Nb3Pt2 (P6_3/mmc, no. 194) / GGA-PBEsol / density of states within about 0.2 eV of the Fermi level 0.918 states/eV per atom / elastic constant C11 188.2 GPa / elastic constant C12 188.5 GPa / elastic constant C13 170.9 GPa / elastic constant C33 300.4 GPa / elastic constant C44 80.43 GPa
Mg2Pt3Si (R-3m, no. 166) / sX-LDA / density of states within about 0.2 eV of the Fermi level 0.163 states/eV per atom
InBP2 (P3m1), +1.5% biaxial strain in the (0001) plane, other dimensions held / r²SCAN / density of states within about 0.2 eV of the Fermi level 0.064 states/eV per atom / energy relative to the unstrained cell 4.263 meV/atom / mean in-plane stress, positive in tension 2.662 GPa
YRh2P2 (P4/nmm, no. 129), -2% uniaxial strain along [001] / GGA-PBEsol / density of states within about 0.2 eV of the Fermi level 0.523 states/eV per atom / energy relative to the unstrained cell 3.648 meV/atom / uniaxial stress, positive in tension -3.610 GPa